r2SCAN gives an In atom (with a share of the trapped electrons; neighbours O at 2.10, 2.11, 2.12 and 2.51 Å; nearest metal Ga at 2.76 Å; 1.8 Å from the defect) at an O vacancy (charge 0; the missing O was bonded to 1 In, 1 Ga and 2 Zn; nearest metals Ga at 1.7 Å, In at 1.8 Å, Zn at 2.5 Å, Zn at 2.6 Å and Ga at 3.4 Å) in a-InGaZnO4 (cooling rate 270 K/ps) (remark: not checked against measurements; a learned potential made the glass; with the core hole its sign may differ) an initial-state In 1s binding-energy shift (relative to its element's mean in the defect-free film) of 0.07 eV and an initial-state In 1s binding-energy shift (relative to the same atom without the defect) of 0.06 eV.